Ru(0001)-(2×2) with 0.25 ML of O in hcp sites, intact adsorbed SiMe2(NMe2)2, coverage 0.99 per nm² by r2SCAN on r2SCAN+rVV10 geometries → work function with the adsorbate 3.87 eV
β-Si3N4(0001) with 6.0 NH2 and 6.0 NH per nm², band of the antisymmetric N-H stretch of hydrogen-bonded NH2 bonded to Si (one mode per cell) at the reacting site before the step N-MoF5* + N2H4 → N-MoF4(NHNH2)* + HF (earlier: MoF6 binds at N-H and loses F as HF; one surface proton had also moved), 1.5 nm² cell by rev-vdW-DF2 (remark: such values missed their lab check in r2SCAN+rVV10) → harmonic wavenumber 3468 cm-1
gaseous acnac⁻, singlet, anion of: the neutral radical of the 4-methylamino-3-penten-2-onato ligand by ωB97X-D3(BJ) → Hirshfeld charge on the O atom -0.38 e
fluorinated wz-ZnO(10-10), 11.9 F nm⁻², ligand transfer F* + HCl → Cl* + HF, which hands Cl to a top Zn atom (originally bonded to 4 F and 1 O), 1.34 nm² cell by transition-state theory on ωB97M-V//r2SCAN+rVV10 (remark: r2SCAN+rVV10 missed its lab check on barriers; the surface is metastable, as it has a lower form) → log10 of the rate of crossing the barrier in s⁻¹ (from the gas at 1 Torr, per free site, 150 °C) 4.4, log10 of the rate of crossing the barrier in s⁻¹ (from the gas at 1 Torr, per free site, 250 °C) 4.0, log10 of the rate of crossing the barrier in s⁻¹ (from the gas at 1 Torr, per free site, 350 °C) 3.8, log10 of the rate constant of crossing the barrier in s⁻¹ (from the adsorbed state, 150 °C) 10.5, log10 of the rate constant of crossing the barrier in s⁻¹ (from the adsorbed state, 250 °C) 10.8, log10 of the rate constant of crossing the barrier in s⁻¹ (from the adsorbed state, 350 °C) 11.0
bare Ge(001)-2×1 surface, reaction Sn (adatom) + Ge (top layer) → Sn (top layer) + Ge (adatom) (an adatom's exchange into the top layer), 2.56 nm² cell by transition-state theory on rev-vdW-DF2//r2SCAN+rVV10 (remark: not checked against measurements; its electronic state is in doubt) → log10 of the rate constant of crossing the barrier in s⁻¹ (300 °C) 7.3, log10 of the rate constant of crossing the barrier in s⁻¹ (400 °C) 8.0, log10 of the rate constant of crossing the barrier in s⁻¹ (500 °C) 8.6
low quartz (silica), complex of C incorporated on the O sublattice and C incorporated on the Si sublattice, charge +1, spin 1/2, about C1 symmetry, nucleus: O with 1 C at 1.28 Å and 1 Si at 1.71 Å, 2.41 Å from the atom with the most spin by r2SCAN on HSE06 geometries → quadrupole coupling eQVzz/h of ¹⁷O -8.15 MHz, net spin on the atom (in its Voronoi cell) 0.045 electrons
gaseous Zn(allyl), name: (allyl)zinc by ωB97X-D3(BJ) → Hirshfeld charge on the Zn atom 0.22 e, Hirshfeld charge on the allyl ligand -0.22 e, Hirshfeld spin population on the Zn atom 0.69, Hirshfeld spin population on the allyl ligand 0.31
substrate-free GeO2 film (tetragonal rutile, P42/mnm) with (110) orientation and 4 layers of cations, bare by r2SCAN+rVV10 (remark: not checked against measurements) → surface energy (mean of both faces) 1.4 J/m², energy relative to the bulk rutile (P42/mnm) phase 397.5 meV per cation, magnitude of the difference between its faces' vacuum levels 0.00 eV
an isolated pair of neutral Ar and La atoms, lowest electronic state found, relative to the separate atoms by scalar-relativistic r2SCAN (remark: not checked against measurements; r2SCAN's free La atom has a configuration that isn't the lowest in CCSD(T)) → interaction energy (1 Å apart) 178.4 eV, interaction energy (1.1 Å apart) 122.4 eV, interaction energy (1.2 Å apart) 84.35 eV, interaction energy (1.3 Å apart) 58.88 eV, interaction energy (1.4 Å apart) 41.49 eV, interaction energy (1.5 Å apart) 29.52 eV
indium gallium zinc oxide (#160), Pt incorporated on the Zn sublattice, ordered model, charge +2, 2 unpaired electrons, no free-carrier scattering, averaged over directions by HSE06 (partly with r2SCAN force constants) + T-matrix and Boltzmann transport (remark: the same calculation in r2SCAN missed its lab check on dopants that give free carriers; the defect's scattering is probably a little low; leaves out scattering by the defect's spin or reorientation; the real, disordered material conducts heat much less well) → threshold defect concentration (lowering the lattice thermal conductivity at 300 K by 10%) 9.2e+18 cm⁻³, threshold defect concentration (lowering the lattice thermal conductivity at 300 K by 50%) 2e+20 cm⁻³
electron-impact dissociative attachment of LaCl3(AsH3) gas forming LaCl2(AsH3) and Cl⁻ by r2SCAN-D4//ωB97X-D3(BJ) (remark: not checked against measurements) → thermochemical threshold energy at 0 K 1.84 eV
Si(NH2)2F-NH2 + H2O reaction in aqueous solution (Si–N cleavage, silicon nitride cluster model), 3 further explicit waters, in pure water, associative path by ωB97M-V/C-PCM//B3LYP-D4 (remark: this method missed its lab check; ωB97M-V's Si-N barriers are far below those from measured etch rates) → Gibbs energy barrier at 25 °C (largest rise from the reactants or any minimum reached first) 71.3 kJ/mol, log10 of the Eyring rate per bond in s⁻¹ (25 °C, in pure water) 0.3
cubic strontium titanate, Y incorporated on the Sr sublattice by r2SCAN with HSE06 band edges + a hydrogenic model with r2SCAN's band mass (remark: the host's gap is unsure; this method missed its lab check) → transition level above valence band (+1/0) 3.33 eV, transition level below conduction band (+1/0) 0.00 eV
non-crystalline Al2O3 with 7.2 surface OH groups per square nanometer, reaction O-H* + Mo(NMe2)4 → O-Mo(NMe2)3* + HNMe2 (Mo(NMe2)4 = tetrakis(dimethylamido)molybdenum) at a full inhibitor layer of aniline (bound by aniline + OH* → C6H6N* + H2O; 4.5 per nm²), 1.11 nm² cell by r2SCAN+rVV10 (remark: not checked against measurements; from a constrained structure, not a true saddle; its electronic state is in doubt; one patch of a glass that a learned potential made; other bonds change too; the slab has a lower form) → transition-state energy (relative to the separated reactants) 10.37 eV, activation barrier (from the adsorbed state) 11.03 eV, shift of the transition-state energy by the inhibitor (inhibited less uninhibited surface, each at its best site) 11.51 eV
boron solute at the Σ11[1-10](113) symmetrical tilt grain boundary in face-centered cubic iridium, most stable interstitial site, one solute atom per 0.86 nm² by DFT-r2SCAN (remark: this method missed its lab check) → segregation energy from an interstitial site in bulk Ir (negative if bound) -1.12 eV
180°-twisted (antiparallel) HfS2 bilayer whose stacking slides from AbC AcB to AbC BaC, under a vertical pressure of 1 GPa, sites lettered from the bottom, anions in capitals by DFT (LDA) (remark: not checked against measurements) → energy of a shear domain wall (Frenkel-Kontorova model) 0.780 eV/nm, energy of a tensile domain wall (Frenkel-Kontorova model) 1.213 eV/nm, width of a tensile domain wall (Frenkel-Kontorova model) 6.30 nm
the reaction SiHN(CH3)2* → SiN(CH3)2* + H* on Si-terminated Mo3Si(110) by harmonic transition-state theory on r2SCAN+rVV10//rev-vdW-DF2 (remark: the same calculation in rev-vdW-DF2 missed its lab check on barriers) → log10 of the forward rate constant in s⁻¹ (200 °C) 10.5, log10 of the forward rate constant in s⁻¹ (300 °C) 11.0, log10 of the forward rate constant in s⁻¹ (400 °C) 11.4
the transition state of the gas-phase reaction HfI4 + HOSiH2OSiH2OH → Hf(OSiH2OSiH2OH)I3 + HI, singlet path; second reactant: a molecular model of a pair of neighbouring silanols; surface modeled: silica by ωB97X-D3(BJ) (remark: another of the model's groups binds in the highest saddle, which may lie too low) → H-I distance (forming bond) 1.72 Å, H-I Mayer bond order (forming bond) 0.74
the reaction SiHN(CH3)2* → SiN(CH3)2* + H* on Si-terminated TiSi(210) (axes b < c < a) by harmonic transition-state theory on RPBE//rev-vdW-DF2 → log10 of the forward rate constant in s⁻¹ (200 °C) 7.3, log10 of the forward rate constant in s⁻¹ (300 °C) 8.4, log10 of the forward rate constant in s⁻¹ (400 °C) 9.1, log10 of the backward rate constant in s⁻¹ (300 °C, per site at unit coverages) 10.5
non-crystalline HfO2 with 6.7 surface OH groups per square nanometer, reaction [C2H3O2]* + HfCp2Cl2 → Cl* + [C2H3O2]Hf(C5H5)2Cl* (HfCp2Cl2 = dichlorobis(cyclopentadienyl)hafnium) at a full inhibitor layer of acetic acid (bound by AcOH + OH* → C2H3O2* + H2O; 6.7 per nm²), less one molecule per cell,, 1.19 nm² cell by HSE06-D3(BJ)//r2SCAN+rVV10 (remark: not checked against measurements; one patch of a glass that a learned potential made) → reaction energy (from the separated reactants to the adsorbed products) 0.27 eV
Hf2GaSb3 (#115), r2SCAN structure by r2SCAN + spin-orbit coupling + Boltzmann transport with a constant mean free path (remark: the same calculation in r2SCAN missed its lab check; the mean Hall coefficient's sign depends on the scattering that is assumed; so anisotropic that a polycrystal's value can lie far from the mean) → ordinary weak-field Hall coefficient at 295 K (negative if electron-like) (field along a) 3.09 ×10⁻¹⁰ m³/C, ordinary weak-field Hall coefficient at 295 K (negative if electron-like) (field along c) 2.53 ×10⁻¹⁰ m³/C, ordinary weak-field Hall coefficient at 295 K (negative if electron-like) (averaged over directions) 2.90 ×10⁻¹⁰ m³/C
electron-impact ion-pair formation from gas-phase SnCl3(OAc) yielding SnCl3⁻ and rearranged OAc⁺ by PBE0-D3(BJ)//ωB97X-D3(BJ) (remark: not checked against measurements) → thermochemical threshold energy at 0 K 7.25 eV
O vacancy near the SiO2/4H-SiC(1-100) interface, 5.5 Å into the amorphous SiO2 from interface 2, at a site bonded to 2 Si by DFT-HSE06 (remark: one site in one model; this method missed its lab check) → effective correlation energy U (charge +1) -1.16 eV
short-circuited VN(110)/wurtzite AlN(0001)/VN(110) capacitor, 8 cation planes thick, rock-salt VN strained to fit the film, abrupt single-domain model, at the interface that the polarization points toward by r2SCAN+rVV10 (remark: not checked against measurements; the electrode is strained by up to 7.3%; an electrode reconstructed) → distance from the film's outermost cations to the electrode's first plane 2.25 Å, buckling of the electrode's first plane 0.52 Å, Bader charge of the nearer half of the electrode -5.27 e/nm², mean Bader charge of the film's outermost N -2.40 e, greatest height of the film's N beyond its outermost cations -0.51 Å
N2 on the clean bixbyite Y2O3(111) surface, coverage 0.52 per nm², intact by r2SCAN+rVV10 → deformation energy of the surface 0.00 eV, deformation energy of the adsorbate 0.00 eV, interaction energy of the deformed adsorbate and surface -0.30 eV, nonlocal dispersion term of the adsorption energy -0.10 eV, zero-point energy change on adsorption 0.03 eV, highest harmonic wavenumber of the adsorbate 2415 cm-1
gas-phase dissociative ionization e⁻ + BMe2(OCH2CF3) → BMe(OCH2CF3) + CH3⁺ + 2 e⁻ by B2GP-PLYP-D3(BJ)//ωB97X-D3(BJ) (remark: not checked against measurements) → thermochemical threshold energy at 0 K 14.10 eV
amorphous Ga2O3, 11 O atoms (those within 4 Å of the defect) at an O vacancy (charge 0; the missing O was bonded to 3 Ga; nearest metals Ga at 1.3 Å, Ga at 1.7 Å, Ga at 2.4 Å, Ga at 3.3 Å and Ga at 3.7 Å) by DFT-r2SCAN (remark: not checked against measurements; a learned potential made the glass) → mean initial-state O 1s binding-energy shift (relative to the same atoms without the defect) 0.04 eV
cubic diamond (carbon), substitutional Ti dopant, neutral by HSE06 (partly with r2SCAN force constants) + T-matrix (remark: not checked against measurements; from a small supercell, whose images affect the defect strongly) → resonant phonon-scattering frequency 7.5 THz
the gas-phase reaction SiCl2(NH2Me) → SiCl2 + MeNH2 by PBE0-D3(BJ) (remark: not checked against measurements) → bond dissociation enthalpy at 298 K 115.4 kJ/mol, reaction entropy at 298 K and 1 bar 156 J/(mol K)
Cu replacing Ru at the Σ7 (321) symmetric tilt boundary about [-111] in CsCl-type RuAl, substituting on the most compressed Ru site, one solute atom per 1.00 nm² by DFT-r2SCAN (remark: not checked against measurements) → segregation energy from a substitutional site in bulk RuAl (negative if bound) -0.57 eV
N-vacancy defect near the interface of pseudomorphically strained Al0.25Ga0.75N on GaN(0001), 1.0 Å into the Al0.25Ga0.75N from interface 1, the Ga face, (0001), of GaN against Al0.25Ga0.75N, at a site bonded to 4 Ga by DFT-HSE06 (remark: one site in one model; this method missed its lab check) → transition level above valence band of Al0.25Ga0.75N (+1/0) 3.34 eV, transition level below conduction band of Al0.25Ga0.75N (+1/0) 0.37 eV, transition level above valence band of GaN (0/-1) 3.20 eV, transition level below conduction band of GaN (0/-1) 0.01 eV, transition level above valence band of Al0.25Ga0.75N (0/-1) 3.41 eV, transition level below conduction band of Al0.25Ga0.75N (0/-1) 0.31 eV
cation-deficient wurtzite Al0.75Sc0.25N with 4.17% of cation sites vacant to compensate O on 12.5% of anion sites, stress-free, one quasi-random Al34Sc12N42O6 cell by r2SCAN+rVV10 → static permittivity perpendicular to c (at fixed strain) 8.72, static permittivity along c (at fixed strain) 11.62